First-principles data

[r2SCAN+rVV10] AlInZrHf (#99), substitutional Ge on the Al site (GeAl), 1/8 substitution: substitutional energy = -0.3 eV
[r2SCAN+rVV10] Cd3Mg3S5Se (#6), substitutional Ag on the Mg site (AgMg) (site 3 of 3), 1/6 substitution: substitutional energy = 4.1 eV